DFT results

Q: What does HSE06 give for a (11-20)-oriented surface of trigonal Al3AsP2 (space group P3m1, #156) (film thickness 9.8 Å)?
A: The E_vac − E_VBM is 6.05 eV.

Q: What does PBE give for a freestanding sheet of HNaO?
A: The E_vac − E_VBM is 5.02 eV.